DFT results

We ran BLYP on Ag2Cu2Ir2Ni (Cm) (remark: doubtful: it includes the strain energy of another functional's geometry) and found that its ΔE_f is 0.36 eV/atom.
We ran r2SCAN+SOC on a neutral Si vacancy (site 3 of 3) in NbWSi3C5 (P3m1) (40-atom cell) and found that its D(E) averaged from about 0.4 eV below to about 0.4 eV above E_F is 0.309 states/eV per atom.